Calculations on an O atom (in C2H6InO3; bonded to C, O and In) of the adsorbed product of the step O-InMe2* + O3 → O-InMe(OOOMe)* (earlier: InMe3 binds at O-H and loses Me as CH4) on silanol-terminated SiO$_{2}$ (α-cristobalite, (101) face) with 4.9 single ≡Si–OH sites per nm² (coverage 0.61 per nm²) with r2SCAN on r2SCAN+rVV10 geometries (remark: the product may have lower forms) yield a ground-state Bader charge of O of -0.64 e, a final-state partial charge on O from Bader analysis, including the charge of the core hole of -0.38 e and an adsorbate Bader electron gain in the core-hole state (overstates charge transfer) of 0.11.
Calculations on a surface O atom (bonded to 2 Hf, and to B of the adsorbate; 0.1 Å below the adsorbate-free surface's top heavy atom; one of 2 alike) beside reacted BCl3 (split into BCl2 (on Hf and O) and Cl (on Hf)) on clean monoclinic HfO$_{2}$(001) slab (coverage 0.95 per nm²) with r2SCAN on r2SCAN+rVV10 geometries (remark: the surface is metastable, as it has a lower form; other products may be lower) yield a ground-state Bader charge of O of -1.49 e, a final-state partial charge on O from Bader analysis, including the charge of the core hole of -0.89 e and a spread of the O 1s initial-state shifts across like atoms (highest minus lowest) of 0.11 eV.